Computed values

Crystal; Case; Theory; Remark; Harmonic wavenumber [cm-1]
clean Si(111)-2×2 with adatoms; "band of the Si-C stretch of CH3 bonded to Si (mixed with the wag of SiH2 bonded to C and Si; one mode per cell) at the reacting site after the step SiH3CH3(g) → SiH2CH3* + H* (at an adatom and the nearest rest atom (bare Si and bare Si)), 1.5 nm² cell"; rev-vdW-DF2; the product may have lower forms; 686